PBE gives the (11-20) rhombohedral CoPtSi<sub>4</sub> surface (space group R-3m, no. 166) (3.9 Å thick film) a DOS within ~0.2 eV of E<sub>F</sub> of 0.433 states/eV per atom. PET-OMat-S (machine-learned potential) gives the (101) surface of L10 CoPt (space group P4/mmm) (13.1 Å film) a surface formation energy of 1.70 J m-2. AM05 gives silicon substituting for indium in trigonal ordered Ga<sub>0.5</sub>In<sub>0.5</sub>N (space group P3m1, no. 156) (1 of 9 replaced) (remark: doubtful: it includes the strain energy of another functional's geometry) an energy of substitution of -2.49 eV. HSEsol gives the (11-20) rhombohedral ordered Mg<sub>0.5</sub>Zn<sub>0.5</sub>Te surface (space group R3m, no. 160) (4.4 Å thick film) a theoretical E<sub>g</sub> (direct) of 3.406 eV.